Computed values

r²SCAN predicts that a trigonal Al2Hf3Mo(10-13) slab [P-3m1, #164] has a surface energy γ of 2.3 J/m2.
Boltzmann equation in PET-MAD, on a structure that the potential relaxed and DFT didn't gives BaCaHgSb2 [Cmc21] (temperature: 300) an off-diagonal share of the lattice thermal conductivity at 300 K in an MLIP-based BTE calculation of 10.72 %, a MLIP-BTE ratio of four-phonon to total scattering for heat-conducting modes at T = 300 K of 8.6 %, a phonon MFP at 50% of cumulative κ_L at 300 K from the Boltzmann transport equation with an MLIP of 17.9 nm, a κ_ph(300 K) along a from Boltzmann transport with a machine-learned force field of 0.96 W/(m·K), a phononic thermal conductivity κ_ph parallel to the crystallographic b axis at 300 K from the BTE with a machine learning potential (MLP) of 0.54 W/(m·K) and a lattice thermal conductivity along [001] at 300 K obtained by solving the BTE with MLIP force constants of 0.76 W/(m·K).
PBEsol, quasi-harmonic to first order gives LiTb4Ga6Al6 [Im-3m] a PBEsol coefficient of linear thermal expansion (CLTE) at 300 K, averaged over the three axes of 15.3 ppm/K, a DFT-PBEsol average linear TEC in the range 300–1000 K of 16.3 ppm/K, a thermodynamic Gruneisen parameter γ_th from PBEsol at T = 300 K of 1.59 and a PBEsol temperature derivative of pressure at constant volume at 300 K of 3.32 MPa/K.
HSEsol predicts that Li2Ti3Pd2AuIn3 [I4mm] has a theoretical energy band gap of 0.0 eV.
a fit to the RPA's screening (on r2SCAN's bands) gives chalcopyrite GeMgP2 an inverse range of the dielectric screening of 1.19 Å⁻¹.
r²SCAN predicts that Zr3BeB3N [R3m] has a K_0 of 223 GPa.
r2SCAN+rVV10 predicts that orthorhombic ordered MgTe0.75S0.25 [Pmm2, #25] has a volume per atom of 30 Å3/atom.
r2SCAN+rVV10 gives La3Bi2Te3 [P4/nmm] a net magnetization of 0.0 Bohr magnetons per atom.